We ran DFT (r2SCAN) on Na3BO3 (P21/c) and found that its E$_{hull}$ is 0.0 meV/atom, its cohesive energy per atom is 4.70 eV/atom and its density ρ is 2.54 g/cm^3.
When tetragonal AlSbO$_4$ (I4$_1$md, no. 109) is calculated with DFT (r2SCAN), the E$_{hull}$ is 0.0 meV/atom, the cohesive energy per atom is 5.23 eV/atom, the density ρ is 5.76 g/cm^3 and the E$_{form}$ (SOC) is -2.307 eV/atom.
As measured, ZnSeO3 (α) has a density of 3.94 g/cm³. We ran DFT (r2SCAN) on orthorhombic ZnSeO$_3$ (Pbca, no. 61) and found that its E$_{hull}$ is 0.0 meV/atom, its cohesive energy per atom is 3.70 eV/atom and its density ρ is 4.73 g/cm^3.
Measurements on BaO (Fm-3m) find a cohesive energy of 5.12 eV per atom (atomization enthalpy at 298 K, from measured heats, thermochemical cycle). Measurements on BaO (rock salt, Fm-3m) find a density of 5.992 g/cm³ (298 K, X-ray density). We ran r2SCAN+rVV10 on hexagonal BaO (P6$_3$/mmc, no. 194) and found that its E$_{hull}$ is 69 meV/atom, its cohesive energy per atom is 5.30 eV/atom and its density ρ is 5.19 g/cm^3.
We ran DFT (r2SCAN) on monoclinic Ca$_5$Ge$_2$N$_6$ (C2/c, no. 15) and found that its E$_{hull}$ is 14 meV/atom, its cohesive energy per atom is 4.53 eV/atom and its density ρ is 3.65 g/cm^3.
Measurements on Ca11Si4O18S (jasmundite, I-4m2) find a density of 3.03 g/cm³ (natural mineral, minor Al, Fe, Mg). We ran DFT (r2SCAN) on tetragonal Ca$_{11}$Si$_4$O$_{18}$S (I4/mmm, no. 139) and found that its E$_{hull}$ is 21 meV/atom, its cohesive energy per atom is 6.06 eV/atom and its density ρ is 3.02 g/cm^3.
When orthorhombic Zr$_2$HfN$_4$ (Cmcm, no. 63) is calculated with DFT (r2SCAN), the E$_{hull}$ is 59 meV/atom, the cohesive energy per atom is 7.04 eV/atom, the density ρ is 8.14 g/cm^3 and the E$_{form}$ (SOC) is -1.770 eV/atom.
We ran r2SCAN+rVV10 on monoclinic Bi$_3$AsS$_3$ (P2$_1$/m, no. 11) and found that its E$_{hull}$ is 66 meV/atom, its cohesive energy per atom is 3.12 eV/atom, its density ρ is 6.99 g/cm^3 and its E$_{form}$ (SOC) is -0.161 eV/atom.
We ran r2SCAN+rVV10 on monoclinic PdPb$_2$Cl$_6$ (P2$_1$/c, no. 14) and found that its E$_{hull}$ is 4 meV/atom, its cohesive energy per atom is 3.27 eV/atom, its density ρ is 5.39 g/cm^3 and its E$_{form}$ (SOC) is -1.138 eV/atom.
We ran r2SCAN+rVV10 on monoclinic Bi$_2$BaO$_4$ (C2/m, no. 12) and found that its E$_{hull}$ is 0.0 meV/atom, its cohesive energy per atom is 4.55 eV/atom, its density ρ is 7.80 g/cm^3 and its E$_{form}$ (SOC) is -1.774 eV/atom.
As measured, Ba2SiO4 (Pnma) has a density of 5.4 g/cm³. When Ba2SiO4 (Pnma) is calculated with DFT (r2SCAN), the E$_{hull}$ is 104 meV/atom, the cohesive energy per atom is 6.03 eV/atom and the density ρ is 4.65 g/cm^3.
When KLiTiF6 (P312) is calculated with DFT (r2SCAN), the E$_{hull}$ is 8 meV/atom, the cohesive energy per atom is 4.89 eV/atom and the density ρ is 2.60 g/cm^3.